First-principles data

## HfV2S4Se2 (space group #164), in the HfZr2S4Se2 lattice
HSE06+D3(BJ) results
DOS within ~0.2 eV of E_F: 0.309 states/eV per atom
spin polarization near the Fermi level: 76.35 %
largest local magnetic moment (spin contribution): 1.675 μ_B

## MnIn (space group #221)
DFT (r2SCAN) results
remark: not the ground state
DOS within ~0.2 eV of E_F: 0.527 states/eV per atom
mean magnitude of the group velocity on the Fermi surface: 4.938 10⁵ m/s
spin polarization near the Fermi level: -49.61 %
largest local magnetic moment (spin contribution): 3.838 μ_B

## V3Re (space group #225)
DFT (PBEsol) results
DOS within ~0.2 eV of E_F: 0.923 states/eV per atom
mean magnitude of the group velocity on the Fermi surface: 4.773 10⁵ m/s
Hill shear modulus: 71.03 GPa
polycrystalline Young's modulus (Hill): 195.1 GPa
elastic stiffness constant C11: 402.8 GPa
elastic stiffness constant C12: 182.5 GPa

## Nb4Au (space group #12)
DFT (r2SCAN) results
DOS within ~0.2 eV of E_F: 0.875 states/eV per atom

## ScZrZn4Ga2 (space group P-6m2)
mBEEF results
DOS within ~0.2 eV of E_F: 0.489 states/eV per atom

## TiIr (space group #65)
DFT (PBEsol) results
DOS within ~0.2 eV of E_F: 0.770 states/eV per atom
mean magnitude of the group velocity on the Fermi surface: 3.704 10⁵ m/s
Hill shear modulus: 81.71 GPa
polycrystalline Young's modulus (Hill): 220.7 GPa
ν_VRH: 0.351
longitudinal wave speed c_L in a polycrystal: 5.097 km s⁻¹

## Ru5Ni (space group P4/mmm), on the lattice of Fe5Ni
DFT-LDA results
DOS within ~0.2 eV of E_F: 0.991 states/eV per atom

## Y3Au2Si (space group #123)
rev-vdW-DF2 results
DOS within ~0.2 eV of E_F: 0.705 states/eV per atom

## Nb2CSb (space group #194), in the Hf2CSb lattice
DFT (PBEsol) results
DOS within ~0.2 eV of E_F: 0.692 states/eV per atom

## Sc4Al2CN (space group P-3m1)
LDA (VWN) results
DOS within ~0.2 eV of E_F: 0.642 states/eV per atom

## IrCuAl4 (space group #12)
DFT (PBEsol) results
DOS within ~0.2 eV of E_F: 0.292 states/eV per atom
Hill shear modulus: 57.28 GPa
polycrystalline Young's modulus (Hill): 151.6 GPa
free-carrier plasma energy averaged over all directions: 4.986 eV
directionally averaged resistivity–mean free path product: 14.62 10⁻¹⁶ Ω m²
ν_VRH: 0.323

## ZrTa3Nb4 (space group #123)
DFT-LDA results
DOS within ~0.2 eV of E_F: 1.577 states/eV per atom

## WCu4 (space group #139)
hybrid DFT (HSE06) results
DOS within ~0.2 eV of E_F: 0.334 states/eV per atom

## ScPdZnSn (space group F-43m)
optB86b-vdW results
DOS within ~0.2 eV of E_F: 0.452 states/eV per atom
mean magnitude of the group velocity on the Fermi surface: 6.272 10⁵ m/s

## B2Al3N3P2 (space group #160)
DFT (PBEsol) results
DOS within ~0.2 eV of E_F: 0.141 states/eV per atom
Hill shear modulus: 52.46 GPa
polycrystalline Young's modulus (Hill): 141.4 GPa
elastic stiffness constant C11: 179.7 GPa
elastic stiffness constant C12: 121.9 GPa
elastic stiffness constant C13: 113.2 GPa

## 3R-NbSe2 (space group #160), -0.5% equibiaxial strain in (0001)
rVV10 results
DOS within ~0.2 eV of E_F: 0.977 states/eV per atom
mean magnitude of the group velocity on the Fermi surface: 2.265 10⁵ m/s
strain energy E_s: 0.579 meV atom⁻¹
mean in-plane stress σ_∥ (positive = tensile): -0.875 GPa

## Al4N2PAs (space group #6)
DFT (r2SCAN) results
DOS within ~0.2 eV of E_F: 0.059 states/eV per atom

## La3Ga2 (space group #139), +1.5% equibiaxial strain in (001)
DFT (PBEsol) results
DOS within ~0.2 eV of E_F: 1.120 states/eV per atom
strain energy E_s: 1.494 meV atom⁻¹
mean in-plane stress σ_∥ (positive = tensile): 0.554 GPa

## B33 NiTi (space group Cmcm), -1.5% biaxial strain in the (001) plane
DFT (r2SCAN) results
DOS within ~0.2 eV of E_F: 0.495 states/eV per atom
mean magnitude of the group velocity on the Fermi surface: 2.531 10⁵ m/s
strain energy E_s: 3.572 meV atom⁻¹
mean in-plane stress σ_∥ (positive = tensile): -3.113 GPa

## Cd2SnSiAs4 (space group #121), ε = +3.6% along [100], all other strain components zero
DFT (r2SCAN) results
DOS within ~0.2 eV of E_F: 0.069 states/eV per atom
strain energy E_s: 8.410 meV atom⁻¹
tension-positive uniaxial stress: 2.806 GPa

## MgCdPt2In2 (space group #115), -2% equibiaxial strain in (001)
r2SCAN+SOC results
DOS within ~0.2 eV of E_F: 0.400 states/eV per atom

## Ag2La3In (space group P4/mmm)
DFT (r2SCAN) results
remark: doubtful: the average over energy may be far from the value at the Fermi level itself, and can even change the other way
DOS within ~0.2 eV of E_F: 0.986 states/eV per atom

## Ag2In (space group #8)
DFT (r2SCAN) results
DOS within ~0.2 eV of E_F: 0.293 states/eV per atom

## ScPt2Zn3 (space group #191), -0.5% equibiaxial strain in (0001)
DFT (PBEsol) results
DOS within ~0.2 eV of E_F: 0.544 states/eV per atom
strain energy E_s: 0.603 meV atom⁻¹
mean in-plane stress σ_∥ (positive = tensile): -1.304 GPa

## RbNaGa2Si2 (space group #99), in the RbNaAl2Si2 lattice
DFT (r2SCAN) results
remark: doubtful
DOS within ~0.2 eV of E_F: 0.121 states/eV per atom

## α-WC, ε = +2.4% along [0001], all other strain components zero
hybrid DFT (HSE06) results
DOS within ~0.2 eV of E_F: 0.076 states/eV per atom
strain energy E_s: 18.66 meV atom⁻¹
tension-positive uniaxial stress: 23.79 GPa

## Ca2RuZnO6 (space group #87)
optB86b-vdW results
DOS within ~0.2 eV of E_F: 0.365 states/eV per atom
spin polarization near the Fermi level: 93.42 %
largest local magnetic moment (spin contribution): 1.275 μ_B

## AgScZr2 (space group P4mm)
DFT (PBEsol) results
DOS within ~0.2 eV of E_F: 1.119 states/eV per atom
mean magnitude of the group velocity on the Fermi surface: 2.312 10⁵ m/s
Hill shear modulus: 36.59 GPa
polycrystalline Young's modulus (Hill): 96.84 GPa
elastic stiffness constant C11: 144.6 GPa
elastic stiffness constant C12: 47.41 GPa

## ZnNi (space group #166)
optB86b-vdW results
DOS within ~0.2 eV of E_F: 0.711 states/eV per atom

## TaS2 (space group #164), in the TaSe2 lattice
rVV10 results
DOS within ~0.2 eV of E_F: 0.665 states/eV per atom
mean magnitude of the group velocity on the Fermi surface: 4.319 10⁵ m/s

## Ti2TaGe (space group #225), in the Ti2TaSn lattice
LDA (VWN) results
DOS within ~0.2 eV of E_F: 0.815 states/eV per atom
mean magnitude of the group velocity on the Fermi surface: 3.071 10⁵ m/s

## Sr2YScNi4Zn2 (space group C222), on the lattice of Sr2YScPt4Zn2
hybrid DFT (HSE06) results
DOS within ~0.2 eV of E_F: 0.487 states/eV per atom